Simulation summary

A titanium-on-zirconium substitution in Zr₂MoGe₂ (P4/mbm, #127) (1 in every 12 substituted) was studied in PBEsol, where its ΔE_sub equals 0.51 eV.
Within LDA, an indium-on-tin substitution in Au₇Ag₃Sn₂ (P2/m, #10) (1 in every 4 substituted) (remark: doubtful: it includes the strain energy of another functional's geometry) is found to have a ΔE_sub of -0.25 eV.
Within optB86b-vdW, an iridium-on-antimony substitution (next to 6 Se) in Sb₂Se₂Te (R3m, #160) (1 in every 14 substituted) (remark: doubtful: it includes the strain energy of another functional's geometry) is found to have a ΔE_sub of 0.79 eV.
Within PBEsol, a germanium-on-oxygen substitution (2-fold site) in vanadyl molybdate (VMoO₅) (P4/n, #85) (1 in every 20 substituted) is found to have a ΔE_sub of 5.00 eV.
Within LDA, Pt substituting for Fe in Be12Fe (I4/mmm) (1 in 4) (remark: doubtful: it includes the strain energy of another functional's geometry) is found to have a ΔE_sub of -0.74 eV.
Within PBEsol+D3(BJ), a cadmium-on-aluminum substitution (site 2 of 2) in ordered In₀.₆Al₀.₄As₀.₄Sb₀.₆ (Cm, #8) (1 in every 6 substituted) (remark: doubtful: it includes the strain energy of another functional's geometry) is found to have a ΔE_sub of 0.23 eV.
Within r2SCAN, a magnesium-on-vanadium substitution in paramontroseite vanadium dioxide (1 in every 8 substituted) is found to have a ΔE_sub of -0.06 eV.
Within LAK, Cu substituting for Al in α-Al2O3 (R-3c) (1 in 16) (remark: doubtful: it includes the strain energy of another functional's geometry) is found to have a ΔE_sub of 6.78 eV.
Within optB86b-vdW, Ge substituting for N in Al3NP2 (Imm2) (1 in 9) (remark: doubtful: it includes the strain energy of another functional's geometry) is found to have a ΔE_sub of 4.07 eV.
An antimony-on-lead substitution (6-fold site) in red lead (Pb₃O₄) (P4₂/mbc, #135) (1 in every 12 substituted) was studied in r2SCAN (remark: doubtful), where its ΔE_sub equals -1.53 eV.
Within r2SCAN, a phosphorus-on-oxygen substitution (site 1 of 4) in La₃ScO₆ (Cmc2₁, #36) (1 in every 24 substituted) is found to have a ΔE_sub of 6.93 eV.
Within HSE06, a tantalum-on-calcium substitution in Ca₃AlO (Pm3̄m, #221) (1 in every 24 substituted) (remark: doubtful: it includes the strain energy of another functional's geometry) is found to have a ΔE_sub of 2.34 eV.
A tin-on-aluminum substitution in Ta₃Al₂C (P4₁32, #213) (1 in every 8 substituted) was studied in r2SCAN (remark: doubtful), where its ΔE_sub equals 1.31 eV.
A niobium-on-aluminum substitution in silver aluminate (AgAlO₂) (Pna2₁, #33) (1 in every 8 substituted) was studied in WC (remark: doubtful: it includes the strain energy of another functional's geometry), where its ΔE_sub equals 1.53 eV.
Within optB86b-vdW, an iridium-on-rhodium substitution in RhAsS (Pca2₁, #29) (1 in every 8 substituted) (remark: doubtful: it includes the strain energy of another functional's geometry) is found to have a ΔE_sub of 0.18 eV.
Within r²SCAN+D3(BJ), La substituting for Hf in HfS3 (P21/m) (1 in 8) is found to have a ΔE_sub of 0.36 eV.